Calculated properties

initially bare NbN(100), after replacing 1.3 N per nm² by O, removal of one surface atom as NO(g), 0.78 nm² cell by rev-vdW-DF2//r2SCAN+rVV10 (remark: not checked against measurements; a rebuilt layer, which a real surface needn't reach; an upper bound) → E_removal (easiest site found, any ligands from the surface) 6.91 eV
zinc-blende GeSi (F-43m), Re substituting for Si, an ordered alloy, charge 0, spin 1/2, about D2d symmetry, nucleus: Ge with 4 Si at 2.40 Å, 6.05 Å from the atom with the most spin, mean of 4 alike by r2SCAN on HSE06 geometries (remark: the isotropic part lacks core polarization) → isotropic hyperfine coupling A_iso of the ⁷³Ge nucleus 0.75 MHz, ⁷³Ge dipolar hyperfine constant T (A∥ = a_iso + 2T) 0.16 MHz
hexagonal gallium(III) nitride, Li-Fe pair (Li(Ga)–Fe(Ga)), charge -2, Cs symmetry, local vibrational mode: the 2nd highest of 9, mostly of atoms other than the defect's Li by RPBE at r2SCAN's lattice (remark: may lie within the host's longitudinal optical band) → harmonic vibrational frequency 730 1/cm
Mg substituting for Ni at the Σ5 (310)[001] symmetric tilt grain boundary in fluorite NiSi2, one solute atom per 0.92 nm² by RPBE (remark: not checked against measurements; may depend strongly on the coverage; the fracture surfaces are metastable; the cut leaves faces that lie above the crystal's plain ones) → Rice-Wang embrittlement energy per solute atom, signed negative for embrittlers and positive for cohesion enhancers, solute not redistributed after cleavage -0.63 eV
monoclinic hafnia, Si-Al pair (Si(Hf)–Al(Hf)), charge 0, spin 1/2, about C1 symmetry, nucleus: Si with 4 O at 1.64 to 1.66 Å, part of the defect, 2.87 Å from the atom with the most spin by r2SCAN on HSE06 geometries (remark: a lower, rearranged state exists) → net spin within the atom's Voronoi cell -0.006 electrons
amorphous SiOCN with 11 at.% H (Si40O40N18C10H14 model), reaction Si-N + HBr → Si-Br + H-N of one molecule with one Si-N bond, at one 1.78 Å bond picked as typical, with the attacked Si bonded to 1 O, 2 N and 1 C, and the leaving N to 3 Si at angles of 109° and 126° to the bond by transition-state theory on r2SCAN+rVV10 (remark: not checked against measurements; the glass is a bond-switching model; the attacked bond doesn't fully break; no tunnelling or back reaction) → decadic logarithm of the kinetic prefactor in s⁻¹ with the zero-point vibrational term at 25 °C 12.9, log10 of the rate constant in s⁻¹ from the pre-reaction complex at 400 °C -1.9, log10 of the reaction rate per bond in s⁻¹ at 400 °C, in equilibrium with the gas at 1 bar -4.9, decadic logarithm of the kinetic prefactor in s⁻¹ with the zero-point vibrational term at 400 °C 12.7, log10 of the rate constant in s⁻¹ from the pre-reaction complex at 900 °C 4.3, log10 of the reaction rate per bond in s⁻¹ at 900 °C, in equilibrium with the gas at 1 bar -0.4
wurtzite aluminum nitride, O-Hf pair (O(N)–Hf(Al)), charge -2, atom: Hf with 1 O at 2.09 Å and 3 N at 2.12 to 2.15 Å, part of the defect by r²SCAN → net Bader charge on Hf in the ground state 1.32 e
the reaction CO* → C* + O* on Ru(0001) precovered with 11.8 F per nm², 1.02 nm² cell by optB88-vdW//rev-vdW-DF2 (remark: not checked against measurements) → reaction energy at infinite separation of the adsorbed species 1.89 eV
hexagonal La2O3 with a bare (0001) surface, intact adsorbed MeOH, coverage 0.83 per nm² by r2SCAN on r2SCAN+rVV10 geometries (remark: at best metastable, as a reacted form is lower) → E_vac(with adsorbate) − E_vac(without adsorbate) 0.01 eV
the reaction HCHO* → HCO* + H* on Si-terminated HfSi(210) (axes b < c < a) by harmonic transition-state theory on r2SCAN+rVV10//rev-vdW-DF2 (remark: the same calculation in rev-vdW-DF2 missed its lab check on barriers) → log10 of the forward rate coefficient in s⁻¹ at 200 °C 5.5, log10 of the forward rate coefficient in s⁻¹ at 300 °C 6.9, log10 of the forward rate coefficient in s⁻¹ at 400 °C 7.9, log10 of the backward rate constant in site⁻¹ s⁻¹ at 300 °C and unit coverages 8.0, log10 of the reactive sticking probability at 300 °C 0.0
amorphous phase of In-Ga-Zn-O with 2:1:3 cation stoichiometry, O atom (bonded to 1 In and 3 Zn; 3.44 Å from the defect) at an O vacancy (charge 0; the missing O was bonded to 3 In and 1 Zn; nearest metals In at 1.9 Å, Zn at 2.3 Å, In at 2.4 Å, In at 2.5 Å and Zn at 2.8 Å) by LAK on r2SCAN geometries (remark: such values missed their lab check; a learned potential made the glass; it may ionize in a larger cell) → ¹⁷O C_Q 2.51 MHz
pristine Ti(0001), Cl atom (bonded to 3 Ti of the surface) of reacted SiMe3Cl (split into C3H7Si (on Ti), 2 × H (on Ti) and Cl (on Ti)), coverage 0.84 per nm² by RPBE ΔSCF on r2SCAN+rVV10 geometries (remark: its lab check passed, but had no case like this; other products may be lower) → Cl 2p3/2 binding energy (referenced to the Fermi level, calibrated to one measured line) 199.57 eV
reaction Al(C2H5)(Cp)* → Al(C2H5)* + (Cp)* on Al/Ru-terminated RuAl(110) by rev-vdW-DF2 (remark: this method puts whole depositions too far uphill; an adsorbate's ring lies on the surface, and has nearly left its metal) → reaction energy at infinite separation of the adsorbed species -0.33 eV
Ti vacancy in a stack of amorphous HfO2 between TiN(001) electrodes with 5.2 more O per nm², 4.3 Å inside the electrode from interface 1, at a site bonded to 6 N, 8.6×10¹³ per cm² by r²SCAN (remark: one site in one model; only its sign was checked against measurements) → shift in electron barrier height (positive if the EWF increases) 0.06 eV
monoclinic gallium(III) oxide, S-Mg pair (S(O)–Mg(Ga)), charge 0, spin 1/2, on the O site with 3 Ga at a mean 1.91 Å and the Ga site with 6 O at a mean 2.00 Å, about C1 symmetry, nucleus: O with 3 Ga at 1.86 to 2.03 Å and 1 Mg at 2.14 Å, 2.98 Å from the atom with the most spin by HSE (remark: this charge is never the stable one) → ¹⁷O hyperfine coupling (A_xx + A_yy + A_zz)/3 -8.54 MHz, anisotropic part b of the ¹⁷O hyperfine interaction (A∥ = a_iso + 2b) -3.22 MHz, net spin within the atom's Voronoi cell 0.018 electrons, s-orbital spin population in the atom's PAW sphere 0.001 electrons, integrated p spin density inside the atomic PAW sphere 0.015 electrons
*Mo(PF3)5 → *Mo(PF3)4 + *PF3 on the Si-terminated (110) facet of Mo5Si3 by RPBE//rev-vdW-DF2 (remark: this method puts whole depositions too far uphill) → reaction energy at infinite separation of the adsorbed species -1.26 eV
magnesium aluminum oxide spinel, vanadium substituting for Al by r²SCAN → V–O nearest-neighbour bond length for charge 0 2.00 Å, displacement of V from the lattice site in charge state 0 0.00 Å, V–O nearest-neighbour bond length for charge -1 2.11 Å, displacement of V from the lattice site in charge state -1 0.00 Å
OH-functionalized Si(100)-(2×1) with one OH/H pair on each dimer, identically oriented throughout the row, reaction O-H* + O-SiH(NMe2)2* → (O)2SiH(NMe2)* + HNMe2 (later ligand exchange; following O-H* + SiH(NMe2)3 → O-SiH(NMe2)2* + HNMe2; the grafted Si is bonded to one O of the surface), 1.18 nm² cell by HSE06-D3(BJ)//r2SCAN+rVV10 (remark: its k-points omit Γ, so the gap may be too wide) → calculated E_LUMO − E_HOMO of the thin slab before the step (surface states counted) 1.99 eV, highest occupied orbital energy E_HOMO of the unreacted slab (vacuum level at zero) -4.82 eV, E_LUMO − E_vac of the slab before reaction -2.84 eV, calculated thin-slab band gap including surface states at the transition state 1.94 eV
a Si dangling bond (backed by two O and one Si) near the interface of SiO2 on Si(001) (model 2), 0.9 Å into the amorphous SiO2 from interface 1, total charge 0, reaction: Si• + HF → Si-F + H by r2SCAN+rVV10 (remark: one path at one site in one model; an end point may not be fully relaxed; not checked against measurements) → asymptotic reaction energy (separated reactants to separated products) -0.63 eV
amorphous phase of In-Ga-Zn-O with 2:1:2 cation stoichiometry, In atom (bonded to 4 O; 3.35 Å from the defect) at interstitial H (charge -1; as a hydroxyl; nearest metals Zn at 2.5 Å, In at 2.7 Å, In at 2.8 Å, In at 3.0 Å and Zn at 3.1 Å) by LAK on r2SCAN geometries (remark: such values missed their lab check, which had only other elements; a learned potential made the glass; metals trap two of the electrons, and in HSE06 such forms are almost never as stable as charge +1; includes a lasting rearrangement of the glass) → ¹¹⁵In nuclear quadrupole coupling constant (C_Q) 194 MHz
amorphous phase of In-Ga-Zn-O with 5:1:6 cation stoichiometry, In atom (bonded to 5 O and 1 H; to 5 O without the defect; 2.06 Å from the defect) at an O vacancy with one H 2.0 Å away (charge -1; as H on metal; the missing O was bonded to 1 In, 1 Ga and 1 Zn; the metals nearest to the vacant site are Zn at 1.6 Å, Ga at 1.7 Å, In at 2.3 Å, Zn at 3.4 Å and In at 3.4 Å) by LAK on r2SCAN geometries (remark: such values missed their lab check, which had only other elements; a learned potential made the glass; it may ionize in a larger cell; metals trap two of the electrons, and in HSE06 such forms are almost never as stable as charge +1) → ¹¹⁵In nuclear quadrupole coupling constant (C_Q) -158 MHz
MgO in the rock-salt structure with Be occupying 4 of the 16 Mg sites in the cell, one quasi-random cell, (001) film clamped to the lattice of NbN, space group P1, pseudocubic axes a ≤ b by r2SCAN+rVV10 (remark: not checked against measurements; the rock-salt cell is far from its ideal form) → largest deviation of α, β or γ from 90° 1.7 °
am-Ta2O5 with a surface OH concentration of 4.7 per nm², C atom (in C9H24N3Zr; bonded to 3 H and C; one of 3 alike) of the adsorbed product of the step O-H* + Zr(NEtMe)4 → O-Zr(NEtMe)3* + HNEtMe, coverage 0.79 per nm² by r2SCAN ΔSCF on r2SCAN+rVV10 geometries (remark: not checked against measurements; one small patch, and a learned potential made the glass; the surface is metastable, as it has a lower form; the product may have lower forms) → ΔE_B(C 1s) versus C bonded to 3 H and C in Zr(NMeEt)4 vapour -0.70 eV, initial-state part of the C 1s shift (relative to C bonded to 3 H and C in gaseous Zr(NEtMe)4) 0.22 eV, final-state (screening) part of the C 1s shift (relative to C bonded to 3 H and C in gaseous Zr(NEtMe)4) -0.92 eV
F on O's site in amorphous In-Zn oxide (In:Zn = 1:1), at an O site originally bonded to Zn at 1.86 Å, Zn at 1.88 Å, In at 2.07 Å by HSE (remark: a learned potential made the glass; not checked against measurements; one site in one model) → Fermi level, counted upwards from the conduction band minimum, at which the ion takes two electrons and parts into a neutral O vacancy and a distant ion (charge +1) 0.48 eV
cubic Y2O3 (Ia-3), Ca on Y's site next to Si on Y's site, charge 0, on the Y site with 6 O at 2.25 to 2.33 Å, atom: Ca with 6 O at 2.26 to 2.78 Å, part of the defect by r²SCAN → net Bader charge on Ca in the ground state 1.57 e
α-aluminum oxide, Nb substituting for Al, charge 0, spin 1, about C3 symmetry, nucleus: O with 3 Al at 1.82 to 1.97 Å and 1 Nb at 2.04 Å, 2.04 Å from the atom with the most spin, mean of 3 alike by PBEsol on HSE06 geometries → ¹⁷O hyperfine coupling (A_xx + A_yy + A_zz)/3 2.35 MHz, anisotropic part b of the ¹⁷O hyperfine interaction (A∥ = a_iso + 2b) 2.14 MHz, ¹⁷O quadrupole coupling constant 1.84 MHz, net spin within the atom's Voronoi cell 0.093 electrons
β-Ga2O3 (C2/m) with Mn on 8.33% of the Ga sites (3.2×10²¹ cm⁻³), periodic array of neutral dopants, site beside 6 O, at the undoped r2SCAN lattice, site symmetry m, no spin-orbit coupling by TASK on r2SCAN geometries (remark: not checked against measurements; another form is close in energy, and other methods may prefer it; other states lie between the host-like edges) → calculated Δ(E_C − E_V) on doping for the host-like band edges 0.199 eV
cod adsorbed on Al/Cu-terminated θ-CuAl2(101), cod: 1,5-cyclooctadiene by detailed balance with unit sticking on r2SCAN+rVV10//rev-vdW-DF2 (remark: the same calculation in rev-vdW-DF2 missed its lab check on binding energies) → lg(k_des/s⁻¹) at T = 200 °C 9.5, lg(k_des/s⁻¹) at T = 300 °C 10.7, lg(k_des/s⁻¹) at T = 400 °C 11.4
amorphous Si2N2O with 1.7 NH2, 3.4 OH and 3.4 NH per nm², surface N atom (bonded to H and Si, and to C of the adsorbate; 1.2 Å below the adsorbate-free surface's top heavy atom) beside reacted CF3COOH (inserted into a surface Si-N bond), coverage 0.85 per nm² by r2SCAN ΔSCF on r2SCAN+rVV10 geometries (remark: its lab check passed, but had no case like this; one small patch, and a learned potential made the glass; the surface is metastable, as it has a lower form; other products may be lower) → N 1s core-level binding energy (CLBE, from the surface's pre-adsorption vacuum level, aligned to one measured peak) 403.72 eV, N 1s CLS relative to the substrate component 1.52 eV, initial-state component of the N 1s binding energy shift with respect to the substrate line 1.00 eV, ΔBE_final(N 1s) vs. substrate peak 0.52 eV
4H-SiC (P63mc), Ge on Si's site next to interstitial H, on the quasi-cubic site of Si, net spin 1 μB at charge 0 and 0 μB at charge -1 by HISS (remark: one charge is never the lowest (negative U); the pair isn't bound at some charges; from an extrapolated curve; such barriers missed their lab check, and real ones can be far lower) → ΔE_b for hole capture, q = -1 (classical, from potential energy curves along the configuration coordinate) 0.28 eV
monoclinic zirconium dioxide (P2_1/c), O-Ge pair (O(i)–Ge(Zr)), charge +1, spin 1/2, about C1 symmetry, nucleus: Zr with 8 O at 2.05 to 2.84 Å, 2.84 Å from the atom with the most spin by r2SCAN on HSE06 geometries (remark: the isotropic part is numerically unsure by about 3 MHz; the isotropic part lacks core polarization; in a test radical the isotropic part was over 25% off the all-electron value) → ⁹¹Zr Fermi contact term A_iso 3.37 MHz
aqueous Ge–N bond cleavage by H2O2 (O–O bond intact) in the GeF3-NHGe(OH)3 cluster model of an oxidized germanium nitride surface, 3 further explicit waters, etchant at 1 mol/L, an alternative to the lowest path found, associative path by ωB97M-V/C-PCM//B3LYP-D4 (remark: this method missed its lab check; rough, as a constrained structure stands in for a saddle) → maximum Gibbs energy rise from the reactants or any minimum to a later transition state at 25 °C 51.1 kJ mol⁻¹